Simulation summary

Formula; Case; Functional; Remark; Result
Ta(NtBu)(NEt2)3 adsorbed on bare NiSi(010), in the setting Pnma, whose b is the shortest axis; undissociated, 0.44 molecules/nm²; r²SCAN+rVV10; "the thin slab distorts; the surface is metastable, as it has a lower form"; "deformation energy of the surface 0.93 eV; deformation energy of the adsorbate 1.49 eV; interaction energy of the deformed adsorbate and surface -4.69 eV; nonlocal dispersion term of the adsorption energy -1.40 eV"
BMe3 adsorbed on bare α-Al2O3(0001); undissociated, 0.73 molecules/nm²; r²SCAN+rVV10; -; "deformation energy of the surface 0.66 eV; deformation energy of the adsorbate 1.65 eV; interaction energy of the deformed adsorbate and surface -3.23 eV; nonlocal dispersion term of the adsorption energy -0.41 eV"
N2H4/Si(100)-p(2×2), clean surface with buckled dimers; undissociated, 0.85 molecules/nm²; r²SCAN+rVV10; at best metastable, as a reacted form is lower in r2SCAN+rVV10; "deformation energy of the surface 0.20 eV; deformation energy of the adsorbate 0.14 eV; interaction energy of the deformed adsorbate and surface -2.23 eV; nonlocal dispersion term of the adsorption energy -0.17 eV; zero-point energy change on adsorption 0.10 eV; highest harmonic wavenumber of the adsorbate 3434 cm-1"
SF6 precursor or gas species adsorbed on hydroxylated anatase TiO2(001), terminal OH site density 4.7/nm²; undissociated, 0.78 molecules/nm²; r²SCAN+rVV10; the real surface's reconstruction is left out; "deformation energy of the surface 0.00 eV; deformation energy of the adsorbate 0.00 eV; interaction energy of the deformed adsorbate and surface -0.32 eV; nonlocal dispersion term of the adsorption energy -0.22 eV"